Calculated properties

## monoclinic gallium oxide, vacant Ga site neighboring substitutional In on the Ga site, charge -1, spin 1, on the Ga site with 4 O at a mean 1.84 Å and the Ga site with 6 O at a mean 2.00 Å, about Cs symmetry, nucleus: Ga with 6 O at 1.97 to 2.00 Å, part of the defect, 3.78 Å from the atom with the most spin
r2SCAN on HSE06 geometries results
nuclear quadrupole coupling constant (NQCC) of gallium-69: 10.5 MHz
local spin population from Voronoi analysis: -0.001 electrons

## gallium nitride, substitutional Fe on the Ga site neighboring substitutional As on the N site, charge 0, spin 5/2, about C3v symmetry, nucleus: Ga with 4 N at 1.94 to 1.96 Å, 3.22 Å from the atom with the most spin, mean of 6 alike
HSE06 results
nuclear quadrupole coupling constant (NQCC) of gallium-69: 5.42 MHz
asymmetry parameter of the electric-field-gradient (EFG) tensor: 0.45
local spin population from Voronoi analysis: 0.008 electrons
local s-channel spin population (PAW-sphere projection): 0.002 electrons
PAW-sphere p spin population of the atom: 0.004 electrons
d-projected spin magnetization within the atom's PAW sphere: 0.004 electrons